Calculated properties

Calculations on interstitial He at the intrinsic stacking fault on (111) in GaP (F-43m) (charge 0, relative to its lowest site in the bulk) with r2SCAN (VASP) (remark: not checked against measurements) yield a relative energy of the site coordinated by 3 Ga and 3 P atoms, 1.7 Å from the fault centre towards the anion-terminated face of -0.225 eV, a site energy E_site for a position adjacent to 4 Ga and offset 4.4 Å from the middle of the fault toward the cation-polar face of 0.006 eV, a site energy E_site for a position adjacent to 4 Ga and offset 10.7 Å from the middle of the fault toward the cation-polar face of 0.000 eV and a defect site energy at a distance of 10.7 Å from the central plane of the fault in the anion-face direction (coordination: 4 P) of 0.193 eV. Calculations on Zn on Ga's site at the intrinsic stacking fault on (111) in GaAs (F-43m) (charge -1, relative to its site in the bulk on the polar fault's lower-energy side) with HSE06 on r2SCAN geometries (VASP) (remark: not checked against measurements; uncertain by about 0.005 eV from the potential step across the fault) yield an E_site at d = 0.4 Å from the fault center (cation-face side, hexagonal layer) of 0.007 eV and a site energy E_site in hexagonal (ABA) stacking at a distance of 2.9 Å from the central plane of the fault in the anion-face direction of 0.000 eV. With r2SCAN (VASP), we obtain for Fe occupying an interstitial site at a (111) extrinsic fault in Si (elemental silicon) (Fd-3m, No. 227) (charge 0, relative to its lowest site in the bulk) (remark: not checked against measurements) a site energy ΔE for 6-fold Si coordination, 15.7 Å from the central plane of the planar defect of 0.659 eV. Calculations on In-site Cd at the (111) ISF in InSb (indium monoantimonide) (F-43m, No. 216) (charge -1, relative to its site in the bulk on the polar fault's lower-energy side) with HSE06 on r2SCAN geometries (VASP) (remark: not checked against measurements; uncertain by about 0.005 eV from the potential step across the fault) yield an E_site at d = 0.5 Å from the fault center (cation-face side, hexagonal layer) of 0.007 eV and a site energy E_site in hexagonal (ABA) stacking at a distance of 3.3 Å from the central plane of the fault in the anion-face direction of -0.006 eV. Calculations on Sn substituting for Si at the (0001) single Shockley-type stacking fault, (3,1) in Zhdanov notation, in SiC (carborundum) (P6_3mc, No. 186) (4H polytype, Zhdanov numbers counted towards the Si face, charge 0, relative to its hexagonal site in the bulk) with r2SCAN (VASP) (remark: not checked against measurements) yield a relative energy of the site in a cubic-stacked layer 0.9 Å from the fault centre towards the anion-terminated face of 0.045 eV, an E_site at d = 1.6 Å from the fault center (cation-face side, hexagonal layer) of 0.001 eV, a relative energy of the site in a cubic-stacked layer 3.5 Å from the fault centre towards the anion-terminated face of 0.040 eV, an E_site at d = 4.1 Å from the fault center (cation-face side, hexagonal layer) of -0.007 eV and a relative energy of the site in a cubic-stacked layer 13.5 Å from the fault centre towards the anion-terminated face of 0.043 eV. Calculations on interstitial Pd at the intrinsic stacking fault on (111) in Ge (Fd-3m) (charge 0, relative to its lowest site in the bulk) with HSE06 on r2SCAN geometries (VASP) (remark: not checked against measurements; the reference site may not be converged) yield a site energy ΔE for 6-fold Ge coordination, 0.0 Å from the central plane of the planar defect of -0.185 eV. With HSE06 on r2SCAN geometries (VASP), we obtain for C_Sb at the (110) APB in GaSb (gallium(III) antimonide) (F-43m, No. 216) (charge -1, relative to its site in the bulk) (remark: not checked against measurements) an E_site at d = 1.2 Å from the fault center (neighbors: 3 Ga, 1 Sb) of 0.194 eV and a site energy ΔE for 4-fold Ga coordination, 3.2 Å from the central plane of the planar defect of -0.011 eV. Calculations on Pd_Al at the (111) APB in Al3Sc (scandium trialuminide) (Pm-3m, No. 221) (with a shift of 1/2[1-10], relative to its site in the bulk) with RPBE on rescaled r2SCAN geometries (VASP) (remark: not checked against measurements) yield an E_site at d = 1.1 Å from the fault center (neighbors: 8 Al, 4 Sc) of 0.243 eV and an E_site at d = 1.1 Å from the fault center (neighbors: 9 Al, 3 Sc) of 0.115 eV. Calculations on In-site Ga at the (111) ISF in InP (indium monophosphide) (F-43m, No. 216) (charge 0, relative to its site in the bulk) with PBEsol on rescaled r2SCAN geometries (VASP) (remark: not checked against measurements) yield an E_site at d = 0.4 Å from the fault center (cation-face side, hexagonal layer) of 0.018 eV, a site energy E_site in hexagonal (ABA) stacking at a distance of 3.0 Å from the central plane of the fault in the anion-face direction of 0.019 eV and a relative energy of the site with local cubic stacking 3.9 Å from the fault midplane on the cation-face side of 0.000 eV. Calculations on Zn on Ag's site at the intrinsic stacking fault on (111) in Ag (Fm-3m) (relative to its site in the bulk) with RPBE on rescaled r2SCAN geometries (VASP) (remark: not checked against measurements) yield a relative energy of the site with local hexagonal stacking at a distance of 1.2 Å from the middle of the fault of -0.005 eV and a segregation energy in a cubic-stacked layer 3.6 Å from the fault centre of 0.002 eV. Calculations on As-site Ge at the (111) ISF in InAs (indium monoarsenide) (F-43m, No. 216) (charge -1, relative to its site in the bulk on the polar fault's lower-energy side) with r2SCAN (VASP) (remark: not checked against measurements; uncertain by about 0.005 eV from the potential step across the fault) yield a site energy E_site in hexagonal (ABA) stacking at a distance of 0.4 Å from the central plane of the fault in the anion-face direction of 0.031 eV, an E_site at d = 3.1 Å from the fault center (cation-face side, hexagonal layer) of 0.036 eV, a relative energy of the site in a cubic-stacked layer 4.0 Å from the fault centre towards the anion-terminated face of 0.009 eV and a relative energy of the site in a cubic-stacked layer 11.1 Å from the fault centre towards the anion-terminated face of 0.000 eV. With r2SCAN (VASP), we obtain for substitutional Sn solute on the Al site at a coherent (111) twin boundary in Al (aluminium) (Fm-3m, No. 225) (relative to its site in the bulk) (remark: not checked against measurements) a relative energy of the site with local hexagonal stacking at a distance of 0.0 Å from the middle of the fault of -0.082 eV, a segregation energy in a cubic-stacked layer 2.3 Å from the fault centre of -0.003 eV, a segregation energy in a cubic-stacked layer 4.6 Å from the fault centre of -0.009 eV and a segregation energy in a cubic-stacked layer 6.9 Å from the fault centre of -0.009 eV. With RPBE on rescaled r2SCAN geometries (VASP), we obtain for Ru-site Ir at the (111) ISF in Ru (elemental ruthenium) (Fm-3m, No. 225) (relative to its site in the bulk) (remark: not checked against measurements) a relative energy of the site with local hexagonal stacking at a distance of 1.1 Å from the middle of the fault of 0.167 eV, a segregation energy in a cubic-stacked layer 3.2 Å from the fault centre of 0.046 eV and a segregation energy in a cubic-stacked layer 5.4 Å from the fault centre of -0.002 eV. Calculations on Au-site Pd at the (111) ISF in Au (gold) (Fm-3m, No. 225) (relative to its site in the bulk) with PBEsol on rescaled r2SCAN geometries (VASP) (remark: not checked against measurements) yield a relative energy of the site with local hexagonal stacking at a distance of 1.2 Å from the middle of the fault of 0.066 eV, a segregation energy in a cubic-stacked layer 3.6 Å from the fault centre of 0.031 eV and a segregation energy in a cubic-stacked layer 6.0 Å from the fault centre of 0.009 eV. Calculations on Se on Sb's site at the intrinsic stacking fault on (111) in AlSb (F-43m) (charge +1, relative to its site in the bulk on the polar fault's lower-energy side) with r2SCAN (VASP) (remark: not checked against measurements; uncertain by about 0.005 eV from the potential step across the fault) yield a site energy E_site in hexagonal (ABA) stacking at a distance of 0.5 Å from the central plane of the fault in the anion-face direction of 0.005 eV, an E_site at d = 3.1 Å from the fault center (cation-face side, hexagonal layer) of 0.004 eV, a relative energy of the site in a cubic-stacked layer 4.0 Å from the fault centre towards the anion-terminated face of 0.007 eV and a relative energy of the site in a cubic-stacked layer 11.2 Å from the fault centre towards the anion-terminated face of 0.006 eV.